First-principles data

ordered Sc0.6In0.4N [C2/m, no. 12], neutral Sc vacancy (site 1 of 2), 30-atom cell
functional: PBE
remark: doubtful: the moment doesn't fit the electron count, so bands are partly filled on this k-mesh
total spin magnetic moment of the cell: 0.530 μB
largest single-site spin moment (m_max): 0.055 μB

WSnSe4 [P-6m2, no. 187], Sb on the Se site (next to 3 W), 6.25% Sb
functional: r²SCAN
remark: doubtful: the average over energy may be far from the value at the Fermi level itself, and can even change the other way
average DOS within approximately ±0.4 eV of the Fermi level: 0.277 states/eV per atom

CuAu-ordered Al0.5Ga0.5As [P-4m2, no. 115], Cd on the Al site, 1 in 8
functional: r²SCAN
calculated width of the largest electronic gap close to EF: 1.306 eV
calculated energy separation between the highest filled and lowest empty states: 0.000 eV

Zn2La [Fd-3m], neutral Zn vacancy, 24-atom cell, Zn-rich
functional: PBE
remark: doubtful
E_f: 1.4 eV

In3P2Sb [P3m1, no. 156], (11-20) slab, 6.6 Å film
functional: LDA
E_vac − E_VBM: 5.2 eV

ordered Ga0.5Al0.5N [P3m1, no. 156], C on the N site (site 6 of 6), 1 in 24
functional: PBEsol
ΔE_sub: 3.9 eV

silver [R-3m, no. 166], (0001) slab, 7.3 Å film
functional: SCC-DFTB (tight binding)
surface formation energy: 1.1 J m-2
expt.: Ag (Fm-3m): mean surface energy = 1.13 J/m² (solid-vapor interface)

enargite-type copper thiophosphate, neutral Cu-on-P antisite, 32-atom cell, from the pure elements
functional: WC
remark: doubtful: it includes the strain energy of another functional's geometry
E_f: 1.6 eV

Hf2TiN3 [Immm, no. 71]
functional: MACE-MPA-0 (machine-learned potential)
ΔEf: -1.8 eV/atom

CaMgF4 [P4/mmm, no. 123], Bi on the Ca site, 1 in 4
functional: PET-OMat-S (machine-learned potential)
ΔE_sub: 7.4 eV

Ti2Mo3 [C2/m, no. 12]
functional: EAM (force field)
cell volume per atom: 16 Å^3/atom

YInN2 [R-3m, no. 166]
functional: PET-OMAD-S (machine-learned potential)
cell volume per atom: 13 Å^3/atom

ordered Zr0.2Ti0.8N [I4/m, no. 87], (0 0 1) slab, 8.6 Å film
functional: PBEsol
average nearest-neighbor distance ⟨dNN⟩: 2.034 Å
slab thickness between the outermost nuclei: 6.574 Å
minimum nearest-neighbour distance: 1.965 Å

ordered Hf0.5Ti0.5Si2 [F222, no. 22], (1 1 0) slab, 4.3 Å film
functional: rev-vdW-DF2
remark: doubtful: it includes the strain energy of another functional's geometry
surface formation energy: 2.1 J m-2

TiNbO4 [I-4m2, no. 119]
functional: MACE-MPA-0 (machine-learned potential)
ΔEf: -2.9 eV/atom

HfZrSn2S4Se4 [P3m1], neutral Se vacancy (site 3 of 4), 36-atom cell
functional: LDA
calculated energy separation between the highest filled and lowest empty states: 0.192 eV

InCu3O2 [R-3m, no. 166], Cl on the O site, 1 in 8
functional: PBEsol
ΔE_sub: 1.2 eV

RuAl2 [I4/mmm, no. 139], (1 1 0) slab, 17.8 Å film
functional: LDA
remark: doubtful: it includes the strain energy of another functional's geometry
surface formation energy: 2.2 J m-2

B1 magnesium oxide, (0 0 1) slab, 8.4 Å film
functional: PBEsol
surface formation energy: 1.0 J m-2
expt.: surface energy = 1.2 J/m² ((001) face, extrapolated to 0 K)

Pt3ZnS6 [Cmmm, no. 65]
functional: SevenNet-0 (machine-learned potential)
ΔEf: -0.3 eV/atom

ordered Cd0.2Hg0.8S [I-4m2, no. 119], (1 0 0) slab, 4.2 Å film
functional: PBE
surface formation energy: 0.1 J m-2

tungstenite (tungsten disulfide) [P63/mmc, no. 194], neutral S self-interstitial, 24-atom cell
functional: rev-vdW-DF2
calculated width of the largest electronic gap close to EF: 0.817 eV
calculated energy separation between the highest filled and lowest empty states: 0.817 eV
expt.: undoped WS2 (2H, P63/mmc): band gap = 1.4 eV (bulk, indirect)

ordered In0.75Ga0.25Sb [Cm, no. 8], (0 1 0) slab, 11.6 Å film
functional: PBE
CBM depth below vacuum: 4.0 eV

Fe2PtPd [Pmmm]
functional: LDA
average DOS within approximately ±0.2 eV of the Fermi level: 0.687 states/eV per atom
mean carrier speed at the Fermi energy: 4.115 10⁵ m/s
DOS spin polarization near EF: -41.84 %
largest single-site spin moment (m_max): 2.769 μB